Computed values

GST-124 (R3m, rhombohedral), selenium-for-germanium substitution (Se_Ge), 1-in-4 replacement; r2SCAN+rVV10; lattice parameter a 4.241 Å; unit cell dimension c 43.19 Å; mean dopant-site bond length (CN = 3) 2.795 Å; volumetric strain based on volume per atom 1.620 %
BiCa4Te2Br (I4/mmm, tetragonal), selenium-for-tellurium substitution (Se_Te), 1-in-10 replacement; N12 (remark: doubtful: it includes the strain energy of another functional's geometry); substitutional energy -0.60 eV
AlPd12Mg3 (P4/mmm, tetragonal), neutral palladium vacancy (V_Pd) (site 5 of 5), 32 atoms per supercell, pure elements as reference; PET-OMat-S (machine-learned potential); defect formation enthalpy ΔH_f 1.06 eV
Pd9MnSc2 (P4/mmm, tetragonal), lutetium-for-scandium substitution (Lu_Sc), 1-in-4 replacement; DFT-r2SCAN; mean density of states in a window of roughly ±0.4 eV centred on E_F 0.701 states/eV per atom; DOS spin polarization near E_F -2.67 %; M_tot per cell 9.267 μB; highest spin magnetic moment among all atomic sites 4.219 μB
UAuSb2 (P4/nmm), In substituting for Sb (8-fold site), 1 in 16; DFT-r2SCAN; mean density of states in a window of roughly ±0.4 eV centred on E_F 0.681 states/eV per atom; DOS spin polarization near E_F 12.74 %; M_tot per cell 0.856 μB; highest spin magnetic moment among all atomic sites 2.516 μB
Au2Pd5V (I4/mmm, tetragonal), neutral interstitial hydrogen (H_i), 32-atom host supercell; r2SCAN+D3(BJ); DOS spin polarization near E_F 39.12 %; M_tot per cell 6.813 μB; highest spin magnetic moment among all atomic sites 1.750 μB
Nb5Cu (P4/mmm), (110) surface, 9.3 Å film; DFT-HSE06; calculated electronic band gap 0.00 eV
Nb2WGe2 (P4/mbm); rev-vdW-DF2; mean density of states in a window of roughly ±0.4 eV centred on E_F 0.614 states/eV per atom
ordered CaLi4As0.5P1.5 (Pm, monoclinic); PET-OMat-S (machine-learned potential); Voigt–Reuss–Hill shear modulus 37.23 GPa; Young's modulus (Voigt–Reuss–Hill average) 86.59 GPa; maximum zone-centre vibrational frequency of the computational cell 486.0 cm^-1; energy of mixing ΔE_mix (reference states: CaLi4P2 and CaLi4As2, both in space group R-3m) 2.014 meV per atom; Hill-averaged Poisson ratio 0.163; polycrystalline P-wave velocity 6.598 km s⁻¹
NiRu4Hf5 (P4/mmm, tetragonal); MACE-MPA-0 (machine-learned potential); Voigt–Reuss–Hill shear modulus 69.60 GPa; Young's modulus (Voigt–Reuss–Hill average) 184.4 GPa; elastic stiffness coefficient c11 305.3 GPa; elastic stiffness coefficient c12 116.4 GPa; elastic stiffness coefficient c13 121.9 GPa; elastic stiffness coefficient c33 251.8 GPa
beta-ThNa2F6; DFT-HSE06; calculated widest DOS gap near the Fermi level E_F 9.068 eV; calculated HOMO-LUMO gap 9.068 eV
GaIn5P5Sb (Pmm2, orthorhombic), silicon-for-phosphorus substitution (Si_P) (site 3 of 5), 1-in-20 replacement; DFT-r2SCAN; substitutional energy 1.69 eV